DFT results

amorphous InGaZnO4, O atom (neighbours Ga at 1.91 Å (which has 4 O), Ga at 1.94 Å (4 O), In at 2.20 Å (5 O), Zn at 2.24 Å (4 O); 3.59 Å from the defect) at an O vacancy (charge 0; the missing O was bonded to 1 In, 1 Ga and 2 Zn; nearest metals Ga at 1.7 Å, Zn at 1.8 Å, Zn at 2.3 Å, In at 2.4 Å and Zn at 3.2 Å), 1 eV broadening, energy scale calibrated to ZnO's measured peak | r2SCAN with a full core hole (remark: not checked against measurements; a learned potential made the glass) | O K-edge XANES peak height (absolute cross section, peak 1 of 3): 1.58 Mb | maximum cross-section σ_max of O K-edge absorption peak 2 of 3: 0.85 Mb | O K-edge absorption cross section at the 3rd of 3 peaks: 0.40 Mb